Zr5Te4 in I4/m; r²SCAN; E_f: -0.96 eV per atom
Sc3MgRu2 in P4/mmm, (100) surface, ending in half a plane of MgRu2 over 3 Sc; r²SCAN; work function φ: 3.45 eV
LaSbS2Br2 in P21/c, Te on Sb's site, site 4e at 0.23 0.05 0.96; HSE; E(0/1+) - E_VBM: 1.58 eV; E_CBM - E(0/1+): 1.41 eV; E(1-/0) - E_VBM: 1.74 eV; E_CBM - E(1-/0): 1.25 eV
MgSnN2 in I-42d, self-trapped electron; r²SCAN (remark: no self-trapped carrier was found); EST: 0.00 eV